First-principles data

## La3Mg2Pd2Si4 in Immm
r²SCAN results
resistivity times mean free path along worst axis: 50.4 ×10⁻¹⁶ Ω m²

## HfNi6Sn in P4/mmm
r²SCAN results
resistivity times mean free path along worst axis: 34.1 ×10⁻¹⁶ Ω m²

## La6CuIn3 in Pnnm, orthorhombic
r²SCAN results
resistivity times mean free path along worst axis: 57.9 ×10⁻¹⁶ Ω m²

## EuRh3B2 in P6/mmm, hexagonal
r²SCAN results
resistivity times mean free path along worst axis: 30.5 ×10⁻¹⁶ Ω m²
spin polarisation of current: -34 %

## La2Zn2Ga in C2/m, monoclinic
r²SCAN results
resistivity times mean free path along worst axis: 38.2 ×10⁻¹⁶ Ω m²

## Sc2CoAl3 in P63/mmc, hexagonal
r²SCAN results
resistivity times mean free path along worst axis: 66.2 ×10⁻¹⁶ Ω m²
spin polarisation of current: 3 %

## Ag2Sn2Bi in P4/mbm, tetragonal
r²SCAN results
resistivity times mean free path along worst axis: 13.8 ×10⁻¹⁶ Ω m²

## Ti2RhPtGa2 in P-6m2, hexagonal
r²SCAN results
resistivity times mean free path along worst axis: 17.2 ×10⁻¹⁶ Ω m²

## CaAg2Zn3 in P6/mmm, hexagonal
r²SCAN results
resistivity times mean free path along worst axis: 11.6 ×10⁻¹⁶ Ω m²

## CoPdSn4 in R-3m, rhombohedral
r²SCAN results
resistivity times mean free path along worst axis: 18.7 ×10⁻¹⁶ Ω m²

## NdCo4B4 in P42/n, tetragonal
r²SCAN results
resistivity times mean free path along worst axis: 43.0 ×10⁻¹⁶ Ω m²

## HfNiAu in Cmcm, orthorhombic
r²SCAN results
resistivity times mean free path along worst axis: 20.8 ×10⁻¹⁶ Ω m²